## loss of one I atom from adsorbed Al(CH3)2I to the Mo(110) surface, leaving Al(CH3)2* and I*
optB88-vdW//rev-vdW-DF2 results
remark: the same calculation in rev-vdW-DF2 missed its lab check; the path may rise further; only an estimate, as no saddle converged; a reactant or product has no intact minimum
Ea,app (from the gas-phase reactant): -0.87 eV

## reaction Ru(cymene)(chd)* → Ru(cyclo[C(C(CH3)2)CHCHC(CH3)CHCH])(chd)* + H* on Ru(0001) precovered with 3.8 NH per nm², 1.59 nm² cell, chd: 1,3-cyclohexadiene, cymene: p-cymene
rev-vdW-DF2 results
remark: this method missed its lab check on clean surfaces' barriers; the barrier may be too high, as the path starts above the reactants' lowest state; any barrier to entering the layer is left out
Ea,app (from the gas-phase reactant): -0.53 eV